First-principles data

## amorphous indium-zinc oxide (5:1 In:Zn), Zn atom (neighbours O at 1.94, 1.98 and 2.05 Å; H at 1.73 Å; nearest metal Zn at 3.07 Å; 1.73 Å from the defect) at an O vacancy holding two H (charge +2; as one H on metal and a hydroxyl; the missing O was bonded to 4 In and 1 Zn; nearest metals Zn at 2.0 Å, In at 2.3 Å, In at 2.6 Å, In at 2.7 Å and In at 2.8 Å)
LAK ΔSCF on r²SCAN geometries results
remark: not checked against measurements; a learned potential made the glass; without the cell's charged background, about 0.2 eV higher per unit of positive charge
ΔE_B(Zn 2p) with respect to the pristine-film Zn average: 0.47 eV

## LiNbO3 [R3c], LiNbO3-type structure, in tension along [10-11], other stresses relaxed
DFT (r2SCAN) results
remark: past the first instability in r2SCAN
lowest phonon frequency at 9.4% tensile strain (small-supercell wavevectors, translational modes excluded, negative if imaginary): 2.56 THz

## hydroxylated monoclinic HfO2(-111) surface (2.3 terminal OH/nm², 2.3 bridging OH/nm²), C atom (in C9H17HfN2; bonded to 3 H and N; one of 4 alike) of the adsorbed product of the step O-H* + HfCp(NMe2)3 → O-Hf(C5H5)(NMe2)2* + HNMe2, surface concentration Γ = 0.76 nm⁻²
PBEsol ΔSCF on r²SCAN+rVV10 geometries results
remark: its lab check passed, but had no case like this; the product may have lower forms
E_B(C 1s) (adsorbate-free surface E_vac = 0, calibrated to one experimental line): 290.18 eV

## the aqueous conversion of [Hf(C4H4O6)(H2O)6]²⁺ (square antiprismatic, singlet, ligand bound by 1 alcohol O and 1 carboxyl O, protonated at alcohol O and carboxyl O) to [Hf(C4H5O6)(OH)(H2O)6]²⁺ (dodecahedral, singlet, ligand bound by 1 carboxyl O, protonated at alcohol O ×2 and carboxyl O), balanced by liquid water; ligand, in any protonation state: L-tartrate
ωB97M-V/SMD//B3LYP-D4 with no outer waters results
remark: not checked against measurements
ΔG°(25 °C): 21.0 kJ/mol

## amorphous In2O3, O atom (bonded to 4 In; 3.00 Å from the defect) at interstitial H (charge +1; as a hydroxyl; nearest metals In at 2.9 Å, In at 2.9 Å, In at 2.9 Å, In at 3.1 Å and In at 3.1 Å)
DFT (r2SCAN) results
remark: not checked against measurements; a learned potential made the glass; without the cell's charged background, about 0.2 eV higher per unit of positive charge; with the core hole its sign may differ
initial-state O 1s core-level binding energy shift relative to the O average in the defect-free film: 0.13 eV
change in the atom's initial-state O 1s binding energy on introducing the defect: -0.16 eV

## a-Al2O3 slab with 7.2 surface OH per nm², reaction O-H* + GaCl3 → O-GaCl2* + HCl at a full inhibitor layer of (dimethylamino)trimethylsilane (bound by SiMe3(NMe2) + H* → SiC3H9* + C2H7N; 2.7 per nm²), less one molecule per cell,, in-plane cell area 1.11 nm², pressure of the gas 10 Pa
transition-state theory on HSE06-D3(BJ)//r²SCAN+rVV10 results
remark: not checked against measurements; from a constrained structure, not a true saddle; one patch of a glass that a learned potential made; the slab has a lower form; the true top may be higher; with estimated vibrations
Arrhenius activation energy for reaction from the adsorbed state (250 °C): 1.35 eV
log k (base 10, k in s⁻¹) for the surface reaction from the adsorbed state at 250 °C: 0.1
log10 of the reactive sticking probability at 250 °C: 0.0

## InGaZnO4 quenched into the amorphous state at 270 K ps⁻¹, O atom (bonded to 1 In, 1 Ga and 1 Zn; 3.73 Å from the defect) at interstitial H (charge -1; as a hydroxyl; nearest metals Zn at 2.5 Å, In at 2.5 Å, In at 2.7 Å, Zn at 2.7 Å and Zn at 2.8 Å)
DFT (r2SCAN) results
remark: not checked against measurements; a learned potential made the glass; the structure isn't a minimum in HSE06; it may ionize in a larger cell; metals trap two of the electrons, and in HSE06 such forms are almost never as stable as charge +1; includes a lasting rearrangement of the glass; without the cell's charged background, about 0.2 eV higher per unit of positive charge; with the core hole its sign may differ
initial-state O 1s core-level binding energy shift relative to the O average in the defect-free film: -0.18 eV
change in the atom's initial-state O 1s binding energy on introducing the defect: -0.14 eV

## BHOCH(CH2N(CH3)2)(CH3)* on Ni(111)
rev-vdW-DF2 results
remark: this method missed its lab check
formation energy relative to BH3(g), H2O(g), CH4(g), NH3(g) and H2(g): 1.02 eV